Computed values

Compound & Case & Theory & Remark & Result \\
\hline
Ge wet-etch step modeled by Ge-Ge cleavage of the Ge(GeH$_{3}$)(OH)$_{2}$-GeH$_{3}$ cluster with F⁻(aq) & 1 M etchant, 4 more waters treated explicitly, associative channel & PBE0-D3(BJ)/SMD//B3LYP-D4 & this method missed its lab check; the change with temperature is unreliable; ωB97M-V's barriers for Ge and SiGe are far above those from measured etch rates & log10 of the Eyring rate per bond in s⁻¹ (80 °C, 1 mol/L of etchant) -4.6 \\
aqueous oxidation of the Si-H bond of SiF3-H by peracetic acid with HF & +3 explicit H2O, [preassociated etchant] = 1 M, stepwise oxidation & LC-ωPBE-D3(BJ)/SMD//B3LYP-D4 & this method missed its lab check; the change with temperature is unreliable & log10 of the Eyring rate per bond in s⁻¹ (80 °C, 1 mol/L of preassociated etchant) -1.8 \\
the aqueous cleavage of the Si-Si bond of SiH2-SiH2 in the ring SiH2(SiH2)4 (a cluster model of amorphous silicon) by HF & 3 further explicit waters, etchant at 1 mol/L, direct path with no adduct & ωB97M-V/C-PCM//B3LYP-D4 & this method missed its lab check; the change with temperature is unreliable & log10 of the Eyring rate per bond in s⁻¹ (80 °C, 1 mol/L of etchant) -5.6 \\
the aqueous oxidation of the Si-Si bond of Si(SiH3)2F-SiH3 (a cluster model of silicon) by peracetic acid with HF & 3 further explicit waters, etchant at 1 mol/L, its parts already together, multistep oxidation & PBE0-D3(BJ)/SMD//B3LYP-D4 & this method missed its lab check; the change with temperature is unreliable & log10 of the Eyring rate per bond in s⁻¹ (80 °C, 1 mol/L of preassociated etchant) 0.9 \\
wet-etch step in which aqueous F⁻ breaks the Si-O bond of the SiO$_{2}$ cluster model Si(OH)$_{2}$F-OSi(OH)$_{3}$ & 1 M etchant, 4 more waters treated explicitly, associative channel & LC-ωPBE-D3(BJ)/SMD//B3LYP-D4 & this method missed its lab check; the change with temperature is unreliable & log10 of the Eyring rate per bond in s⁻¹ (80 °C, 1 mol/L of etchant) 2.6 \\
acid hydrolysis of the Si–O bond in the SiO$_{2}$ cluster model Si(OSiH$_{3}$)(OH)$_{2}$-OSiH$_{3}$ by aqueous H$_{3}$O⁺ & without additional explicit water molecules, etchant 1 mol L⁻¹, associative route & PBE0-D3(BJ)/SMD//B3LYP-D4 & this method missed its lab check; the change with temperature is unreliable; with so few waters the barrier may be far off & log10 of the Eyring rate per bond in s⁻¹ (80 °C, 1 mol/L of etchant) 0.3; log10 of the Eyring rate per bond in s⁻¹ (160 °C, 1 mol/L of etchant) 1.7 \\
aqueous cleavage of the Si-O bond of Si(OSiH3)2(O⁻)-OSiH3 (a cluster model of SiO2 in an alkali) by water & associative pathway in pure water, 3 extra explicit H2O & r²SCAN-D4/SMD//B3LYP-D4 & this method missed its lab check; the change with temperature is unreliable & log10 of the Eyring rate per bond in s⁻¹ (80 °C, in pure water) 2.3; log10 of the Eyring rate per bond in s⁻¹ (160 °C, in pure water) 3.9 \\
Ge–Si bond cleavage in GeH(SiH$_{3}$)$_{2}$-SiH$_{3}$ (a cluster model of SiGe) by HF together with H$_{3}$O⁺ in aqueous solution & +3 explicit H2O, [etchant] = 1 mol/L, preassociated, dissociative & r²SCAN-D4/SMD//B3LYP-D4 & this method missed its lab check; the change with temperature is unreliable; ωB97M-V's barriers for Ge and SiGe are far above those from measured etch rates & log10 of the Eyring rate per bond in s⁻¹ (80 °C, 1 mol/L of preassociated etchant) -15.2 \\
the aqueous cleavage of the Si-C bond of SiF3-C6H5 (a cluster model of a low-k film, as made or after a plasma) by F⁻ & 3 further explicit waters, etchant at 1 mol/L, associative path & PBE0-D3(BJ)/SMD//B3LYP-D4 & this method missed its lab check; the change with temperature is unreliable & log10 of the Eyring rate per bond in s⁻¹ (80 °C, 1 mol/L of etchant) -4.0 \\
reaction in which H$_{2}$O$_{2}$ in water oxidizes the cadmium–selenium bond of the CdSe model cluster Cd(OH)(H$_{2}$O)$_{2}$-SeH & 3 more waters included explicitly, 1 mol dm⁻³ etchant, oxidation proceeds stepwise & PBE0-D3(BJ)/SMD//B3LYP-D4 & this method missed its lab check; the change with temperature is unreliable; the metal has fewer neighbors than in many solids, so may react far more easily than its film; the metal may hold too few waters; ωB97M-V's barriers on metals are below measured ones & log10 of the Eyring rate per bond in s⁻¹ (80 °C, 1 mol/L of etchant) -2.7 \\
cleavage of the Si–N bond in the cluster model Si(SiH$_{3}$)$_{2}$(NH$_{2}$)–NHSiH$_{3}$ of silicon-rich nitride by HF in water & 1 M etchant, 3 more waters treated explicitly, associative channel & LC-ωPBE-D3(BJ)/SMD//B3LYP-D4 & this method missed its lab check; the change with temperature is unreliable; probably overstates the barrier, as another protonated group would leave first; a lower path may exist; ωB97M-V's Si-N barriers are far below those from measured etch rates & log10 of the Eyring rate per bond in s⁻¹ (80 °C, 1 mol/L of etchant) 3.1 \\
wet-etch step in which HF in water breaks the Si-Ge bond of the SiGe cluster model Si(OH)$_{3}$-Ge(GeH$_{3}$)$_{3}$ & 1 M etchant, 3 more waters treated explicitly, associative channel & ωB97M-V/C-PCM//B3LYP-D4 & this method missed its lab check; the change with temperature is unreliable; ωB97M-V's barriers for Ge and SiGe are far above those from measured etch rates & log10 of the Eyring rate per bond in s⁻¹ (80 °C, 1 mol/L of etchant) 1.6 \\
wet-etch step in which aqueous HF$_{2}$⁻ breaks the Sn-O bond of the SnO$_{2}$ cluster model Sn(OH)$_{3}$-OSn(OH)$_{3}$ & 3 added explicit waters, c(etchant) = 1 mol/L, via initial addition of the new group to the metal & PBE0-D3(BJ)/SMD//B3LYP-D4 & this method missed its lab check; the change with temperature is unreliable; the metal has fewer neighbors than in many solids, so may react far more easily than its film; the metal may hold too few waters; ωB97M-V's barriers on metals are below measured ones; forms with a further bridge, which can be much lower, were left out & log10 of the Eyring rate per bond in s⁻¹ (80 °C, 1 mol/L of etchant) 5.3 \\
aqueous oxidation of the Si-As bond of SiH2(OH)-AsH2 (a cluster model of arsenic-doped silicon) by H2O2 with HF & +3 explicit H2O, [preassociated etchant] = 1 M, stepwise oxidation & PBE0-D3(BJ)/SMD//B3LYP-D4 & this method missed its lab check; the change with temperature is unreliable & log10 of the Eyring rate per bond in s⁻¹ (80 °C, 1 mol/L of preassociated etchant) 1.1 \\
wet-etch step in which aqueous OH⁻ breaks the Ge-Si bond of the SiGe cluster model GeH$_{2}$(SiH$_{3}$)-SiH$_{3}$ & no added explicit water, 1 mol L⁻¹ etchant, direct reaction path bypassing any adduct & ωB97M-V/C-PCM//B3LYP-D4 & this method missed its lab check; the change with temperature is unreliable; with so few waters the barrier may be far off; ωB97M-V's barriers for Ge and SiGe are far above those from measured etch rates & log10 of the Eyring rate per bond in s⁻¹ (80 °C, 1 mol/L of etchant) 4.1 \\
aqueous cleavage of the Si-O bond of SiF-O at a corner of the prism Si6O9, on the edge between its two triangles, whose other corners bear H (a cluster model of SiO2) by water & associative pathway in pure water, 3 extra explicit H2O & r²SCAN-D4/SMD//B3LYP-D4 & this method missed its lab check; the change with temperature is unreliable & log10 of the Eyring rate per bond in s⁻¹ (80 °C, in pure water) 3.1; log10 of the Eyring rate per bond in s⁻¹ (160 °C, in pure water) 3.4 \\
Si-N bond breaking by aqueous NH$_{4}$⁺/HF$_{2}$⁻ etchant in the Si nitride model cluster Si(NHSiH$_{3}$)$_{2}$(NH$_{2}$)-NHSiH$_{3}$ & associative reaction path, 1 M etchant as a preformed complex, 3 added explicit waters & ωB97M-V/C-PCM//B3LYP-D4 & this method missed its lab check; the change with temperature is unreliable; probably overstates the barrier, as another protonated group would leave first; ωB97M-V's Si-N barriers are far below those from measured etch rates & log10 of the Eyring rate per bond in s⁻¹ (80 °C, 1 mol/L of preassociated etchant) 4.4 \\
Si-N bond breaking by aqueous N(CH$_{3}$)$_{4}$⁺/OH⁻ etchant in the Si nitride model cluster Si(NH$_{2}$)$_{2}$(OH)-NH$_{2}$ & associative reaction path, 1 M etchant as a preformed complex, 3 added explicit waters & LC-ωPBE-D3(BJ)/SMD//B3LYP-D4 & this method missed its lab check; the change with temperature is unreliable; ωB97M-V's Si-N barriers are far below those from measured etch rates & log10 of the Eyring rate per bond in s⁻¹ (80 °C, 1 mol/L of preassociated etchant) 1.0 \\
the aqueous oxidation of the Ga-P bond of GaCl2(H2O)-PH2 (a cluster model of GaP) by H2O2 & 3 further explicit waters, etchant at 1 mol/L, multistep oxidation & ωB97M-V/C-PCM//B3LYP-D4 & this method missed its lab check; the change with temperature is unreliable; B3LYP-D4 and ωB97M-V disagree, so the saddle may be misplaced; probably too high, as this functional overestimates saddles with a long O-O bond; the metal has fewer neighbors than in many solids, so may react far more easily than its film; the metal may hold too few waters; ωB97M-V's barriers on metals are below measured ones & log10 of the Eyring rate per bond in s⁻¹ (80 °C, 1 mol/L of etchant) -1.9 \\
hydrolytic cleavage of Si(CH$_{3}$)$_{2}$F-OSiH$_{3}$ (model cluster for low-k SiOCH) at its Si–O bond with the aid of H$_{3}$PO$_{4}$ in aqueous medium & 1 M etchant, 3 more waters treated explicitly, associative channel & r²SCAN-D4/SMD//B3LYP-D4 & this method missed its lab check; the change with temperature is unreliable & log10 of the Eyring rate per bond in s⁻¹ (80 °C, 1 mol/L of etchant) -0.8; log10 of the Eyring rate per bond in s⁻¹ (160 °C, 1 mol/L of etchant) -0.2 \\
aqueous-phase hydrolysis of the In-N linkage by water in the InCl$_{2}$(H$_{2}$O)-NHIn(OH)$_{2}$(H$_{2}$O) cluster representing InN & hydrolysis in pure water, 3 additional explicit water molecules & ωB97M-V/C-PCM//B3LYP-D4 & this method missed its lab check; the change with temperature is unreliable; the metal has fewer neighbors than in many solids, so may react far more easily than its film; the metal may hold too few waters; ωB97M-V's barriers on metals are below measured ones; forms with a further bridge, which can be much lower, were left out & log10 of the Eyring rate per bond in s⁻¹ (80 °C, in pure water) 4.5; log10 of the Eyring rate per bond in s⁻¹ (160 °C, in pure water) 6.3 \\
Si-O cleavage by aqueous HF/HCl in a Si(OSiH$_{3}$)(OH)$_{2}$-OH cluster representing SiO$_{2}$ & associative reaction path, 1 M etchant as a preformed complex, 3 added explicit waters & DLPNO-CCSD(T)/CBS//B3LYP-D4 plus ωB97M-V/SMD solvation & this method missed its lab check; the change with temperature is unreliable & log10 of the Eyring rate per bond in s⁻¹ (80 °C, 1 mol/L of preassociated etchant) 1.7 \\
the aqueous cleavage of the Si-Si bond of Si(OH)3-Si(SiH3)2GeH3 (a cluster model of SiGe) by OH⁻ & 3 further explicit waters, etchant at 1 mol/L, associative path & LC-ωPBE-D3(BJ)/SMD//B3LYP-D4 & this method missed its lab check; the change with temperature is unreliable & log10 of the Eyring rate per bond in s⁻¹ (80 °C, 1 mol/L of etchant) 4.4 \\
aqueous cleavage of the Si-O bond of Si(SiH3)3-OH (a cluster model of silicon) by acid hydrolysis with H3O⁺ & 1 M etchant, 3 more waters treated explicitly, associative channel & r²SCAN-D4/SMD//B3LYP-D4 & this method missed its lab check; the change with temperature is unreliable; rough, as its top isn't a saddle; probably too high, as the hydronium must stay beside the bond & log10 of the Eyring rate per bond in s⁻¹ (80 °C, 1 mol/L of etchant) -0.8; log10 of the Eyring rate per bond in s⁻¹ (160 °C, 1 mol/L of etchant) -0.1 \\
wet-etch step in which HF in water breaks the Si-O bond of the SiO$_{2}$ cluster model Si(OH)$_{2}$F-OSiH$_{3}$ & 1 M etchant, 4 more waters treated explicitly, associative channel & r²SCAN-D4/SMD//B3LYP-D4 & this method missed its lab check; the change with temperature is unreliable & log10 of the Eyring rate per bond in s⁻¹ (80 °C, 1 mol/L of etchant) 6.4 \\
aqueous acidic Si–N hydrolysis in a silicon nitride cluster model (ring SiF$_{2}$NH(SiH$_{2}$NH)$_{3}$, site SiF$_{2}$-NH, acid H$_{3}$O⁺) & 1 M etchant, 3 more waters treated explicitly, associative channel & LC-ωPBE-D3(BJ)/SMD//B3LYP-D4 & this method missed its lab check; the change with temperature is unreliable; ωB97M-V's Si-N barriers are far below those from measured etch rates & log10 of the Eyring rate per bond in s⁻¹ (80 °C, 1 mol/L of etchant) 3.5; log10 of the Eyring rate per bond in s⁻¹ (160 °C, 1 mol/L of etchant) 3.6 \\
aqueous etch step in which H2O, aided by ethylenediamine (en), breaks the Si-O bond of the SiO$_{2}$ model cluster Si(OSiH$_{3}$)$_{3}$-OH & 1 M etchant, 3 more waters treated explicitly, associative channel & r²SCAN-D4/SMD//B3LYP-D4 & this method missed its lab check; the change with temperature is unreliable & log10 of the Eyring rate per bond in s⁻¹ (80 °C, 1 mol/L of etchant) 4.6 \\
Si-H bond scission in Si(SiH$_{3}$)$_{2}$(OH)-H by HF$_{2}$⁻ and NH$_{4}$⁺ in aqueous solution (model of silicon) & associative reaction path, 1 M etchant as a preformed complex, 3 added explicit waters & PBE0-D3(BJ)/SMD//B3LYP-D4 & this method missed its lab check; the change with temperature is unreliable & log10 of the Eyring rate per bond in s⁻¹ (80 °C, 1 mol/L of preassociated etchant) 2.2 \\
Si–Si bond cleavage by water in the Si cluster model SiH$_{2}$(SiH$_{3}$)-SiH$_{3}$ in the aqueous phase & +4 explicit H2O, pure H2O, direct, no adduct & r²SCAN-D4/SMD//B3LYP-D4 & this method missed its lab check; the change with temperature is unreliable & log10 of the Eyring rate per bond in s⁻¹ (80 °C, in pure water) -6.2; log10 of the Eyring rate per bond in s⁻¹ (160 °C, in pure water) -4.2 \\
the aqueous cleavage of the Ge-O bond of Ge(GeH3)(OH)2-OGeH3 (a cluster model of germanium's native oxide) by HF & 3 further explicit waters, etchant at 1 mol/L, associative path & r²SCAN-D4/SMD//B3LYP-D4 & this method missed its lab check; the change with temperature is unreliable & log10 of the Eyring rate per bond in s⁻¹ (80 °C, 1 mol/L of etchant) 3.6 \\
wet-etch step in which aqueous HF$_{2}$⁻ breaks the Mo-O bond of the MoO$_{3}$ cluster model MoO$_{2}$(OH)-OMoO$_{2}$OH & 2 added explicit waters, c(etchant) = 1 mol/L, via initial addition of the new group to the metal & ωB97M-V/C-PCM//B3LYP-D4 & this method missed its lab check; the change with temperature is unreliable; the metal has fewer neighbors than in many solids, so may react far more easily than its film; the metal may hold too few waters; ωB97M-V's barriers on metals are below measured ones; forms with a further bridge, which can be much lower, were left out & log10 of the Eyring rate per bond in s⁻¹ (80 °C, 1 mol/L of etchant) 5.7 \\
wet-etch step in which aqueous F⁻ breaks the Si-Ge bond of the SiGe cluster model Si(OH)F$_{2}$-GeH$_{3}$ & 1 M etchant, 3 more waters treated explicitly, associative channel & PBE0-D3(BJ)/SMD//B3LYP-D4 & this method missed its lab check; the change with temperature is unreliable; ωB97M-V's barriers for Ge and SiGe are far above those from measured etch rates & log10 of the Eyring rate per bond in s⁻¹ (80 °C, 1 mol/L of etchant) 4.7 \\